Simulation summary

formula	symmetry	theory	result
F6 In2 Zr1	#58	PBE	atomic volume 27.3 Å3/atom
BaPoF4	I4/mcm	r2SCAN	total magnetic moment per atom 0.00 μB/atom
Ba1 Mn2 P2	#139	r2SCAN	shear modulus G 36.2 GPa; Young's modulus of elasticity 89 GPa
monoclinic CoSb2	P21/c	r2SCAN	total magnetic moment per atom 0.00 μB/atom